DFT results

Compound	Symmetry	System	Theory	Change in volume [%]
MoReS3Te	No. 156	at 3 GPa	r2SCAN+D3(BJ)	-4.884
MgZn2F6	P-31m	at 8 GPa	r2SCAN	-6.412
CsK2BiF6	R3	at 6 GPa	r2SCAN	-17.89
S5SeSnZr2	No. 156	at 1 GPa	r2SCAN+D3(BJ)	-2.994
Al2As3B	No. 119	at 4 GPa	r2SCAN	-4.056
anatase HfO2	I41/amd	at 12 GPa	r2SCAN	-5.376
As2Ga5N3	No. 160	at 2.5 GPa	r2SCAN	-2.109
Al6O12W	No. 148	at 6 GPa	r2SCAN	-2.347
Ga5In3S3Se5	No. 156	at 4 GPa	r2SCAN+D3(BJ)	-9.210
Ge3Si	P-4m2	at 2 GPa	r2SCAN	-2.476
CdS4Se2Zn5	No. 156	at 1 GPa	r2SCAN	-1.377
N2SiZn	No. 156	at 3 GPa	r2SCAN	-1.548
TiSi2C3	P3m1	at 15 GPa	r2SCAN	-6.322
Ge2N8SiSn3	No. 160	at 1.5 GPa	r2SCAN	-0.664
ordered Sc0.5Al0.5N	No. 115	at 6 GPa	r2SCAN	-3.193
Al2Se4Te	No. 87	at 1 GPa	r2SCAN	-4.296
Al2GaN3	No. 164	at 6 GPa	r2SCAN	-2.142
LaYCN2O2	P3m1	at 20 GPa	HSE06	-12.25
AlAsHNa	No. 186	at 3 GPa	r2SCAN	-7.006
ordered CdS0.8Se0.2	No. 160	at 6 GPa	HSE06	-8.270
Cl6PbRbSb	No. 149	at 1.5 GPa	r2SCAN	-9.847
Hf2S4Te2Zr	No. 156	at 4 GPa	r2SCAN+D3(BJ)	-8.945
K2O4RbRe	No. 82	at 15 GPa	r2SCAN	-22.73
AsBa2Cs2Sb	No. 99	at 2 GPa	r2SCAN	-11.10